V5Mo2 in I4/mmm, P = 5 GPa by r²SCAN -> density of electronic states g(E) within roughly 0.2 eV on either side of the Fermi level 1.152 states/eV per atom
MgIr3 in Imm2, -0.75% biaxial strain in the (001) plane by MS-B86bl -> density of electronic states g(E) within roughly 0.2 eV on either side of the Fermi level 0.451 states/eV per atom, mean Fermi velocity ⟨v_F⟩ 5.606 10⁵ m/s, strain energy per atom 2.741 meV atom⁻¹, mean in-plane normal stress in the tension-positive convention -4.161 GPa
WRuAg2 in Amm2 by r2SCAN+SOC -> density of electronic states g(E) within roughly 0.2 eV on either side of the Fermi level 0.623 states/eV per atom
Ni2Ge in P63/mmc, +0.5% biaxial strain in the (11-20) plane by r2SCAN+rVV10 -> density of electronic states g(E) within roughly 0.2 eV on either side of the Fermi level 0.582 states/eV per atom, strain energy per atom 0.497 meV atom⁻¹, mean in-plane normal stress in the tension-positive convention 1.226 GPa
La2Cu2SbP in P-6m2 by AM05 -> density of electronic states g(E) within roughly 0.2 eV on either side of the Fermi level 0.828 states/eV per atom
Sc3Te2Se in P-3m1 by r²SCAN -> density of electronic states g(E) within roughly 0.2 eV on either side of the Fermi level 0.780 states/eV per atom
IrIn6 in P4/mmm, (110) biaxial strain, ε = +3% by HSE -> density of electronic states g(E) within roughly 0.2 eV on either side of the Fermi level 0.397 states/eV per atom, mean in-plane normal stress in the tension-positive convention 1.693 GPa
SrNiRuGe2 in I-4m2, (001) biaxial strain, ε = +1.5% by HSE -> density of electronic states g(E) within roughly 0.2 eV on either side of the Fermi level 0.257 states/eV per atom, strain energy per atom 5.017 meV atom⁻¹, mean in-plane normal stress in the tension-positive convention 2.801 GPa
YCoBN in P4/nmm by MS1 -> density of electronic states g(E) within roughly 0.2 eV on either side of the Fermi level 0.217 states/eV per atom
IrPdSi in F-43m by SCAN -> density of electronic states g(E) within roughly 0.2 eV on either side of the Fermi level 0.316 states/eV per atom, mean Fermi velocity ⟨v_F⟩ 9.582 10⁵ m/s
ZrS in P4/nmm by rSCAN -> density of electronic states g(E) within roughly 0.2 eV on either side of the Fermi level 0.660 states/eV per atom
PbGe3Si in Imm2 by WC -> density of electronic states g(E) within roughly 0.2 eV on either side of the Fermi level 0.108 states/eV per atom
TaNb3 in P4/nmm by HSE -> density of electronic states g(E) within roughly 0.2 eV on either side of the Fermi level 1.229 states/eV per atom
MnFe2Ni in R-3m by rev-vdW-DF2 -> density of electronic states g(E) within roughly 0.2 eV on either side of the Fermi level 1.371 states/eV per atom, mean Fermi velocity ⟨v_F⟩ 2.107 10⁵ m/s, spin polarization ratio near the Fermi energy -18.19 %, maximum spin magnetic moment on a single atom 2.660 μ_B
W in Pm-3n, +1% uniaxial strain along [110], other dimensions held by r2SCAN+SOC -> density of electronic states g(E) within roughly 0.2 eV on either side of the Fermi level 0.335 states/eV per atom, strain energy per atom 2.454 meV atom⁻¹, tension-positive uniaxial stress 4.777 GPa
MgTiGa2 in P4/mmm, under uniaxial strain of +0.8% in the [001] direction by MS2 -> density of electronic states g(E) within roughly 0.2 eV on either side of the Fermi level 0.361 states/eV per atom, mean Fermi velocity ⟨v_F⟩ 5.511 10⁵ m/s, strain energy per atom 0.363 meV atom⁻¹, tension-positive uniaxial stress 1.159 GPa